Simulation summary

ZnMg3Te4 in Pmn21
functional: r2SCAN+rVV10
theoretical density: 4.20 g cm⁻³
energy relative to competing phases: 12 meV atom⁻¹
cohesive energy: 3.02 eV/atom

Al4Ru4Fe4Nb3Ta in P-43m
functional: DFT (r2SCAN)
theoretical density: 9.05 g cm⁻³
energy relative to competing phases: 39 meV atom⁻¹
cohesive energy: 5.82 eV/atom

SnSr4NaSe4 in P-4
functional: DFT (r2SCAN)
theoretical density: 4.35 g cm⁻³
energy relative to competing phases: 46 meV atom⁻¹
cohesive energy: 4.07 eV/atom

SnFe3Ti2 in P-3m1
functional: DFT (r2SCAN)
theoretical density: 7.31 g cm⁻³
cohesive energy: 4.60 eV/atom
Fermi-level density of states: 0.638 per eV per atom

Ac3SbTe3 in P213
functional: r2SCAN+rVV10
theoretical density: 7.95 g cm⁻³
energy relative to competing phases: -30 meV atom⁻¹
cohesive energy: 4.95 eV/atom

CuSi2P3 in Cc
functional: DFT (r2SCAN)
theoretical density: 3.30 g cm⁻³
energy relative to competing phases: -100 meV atom⁻¹
cohesive energy: 4.18 eV/atom

Y2CClF in P3m1
functional: r2SCAN+rVV10
theoretical density: 4.53 g cm⁻³
energy relative to competing phases: 18 meV atom⁻¹
cohesive energy: 6.01 eV/atom

TaRh in Pmma
functional: DFT (r2SCAN)
theoretical density: 15.01 g cm⁻³
energy relative to competing phases: 54 meV atom⁻¹
cohesive energy: 7.13 eV/atom
Fermi-level density of states: 0.79 per eV per atom

MnHPO3·H2O in Cc
functional: r2SCAN+U+rVV10
theoretical density: 2.76 g cm⁻³
energy relative to competing phases: 25 meV atom⁻¹

Zr2TlAsS2 in R-3m
functional: DFT (r2SCAN)
theoretical density: 5.87 g cm⁻³
cohesive energy: 5.00 eV/atom
Fermi-level density of states: 0.533 per eV per atom

CaPd5 in P6/mmm
functional: DFT (r2SCAN)
theoretical density: 8.85 g cm⁻³
energy relative to competing phases: 8 meV atom⁻¹
cohesive energy: 4.14 eV/atom
Fermi-level density of states: 0.89 per eV per atom

Pd2Y3 in P4/mbm
functional: DFT (r2SCAN)
theoretical density: 6.61 g cm⁻³
energy relative to competing phases: 23 meV atom⁻¹
cohesive energy: 4.83 eV/atom
Fermi-level density of states: 0.67 per eV per atom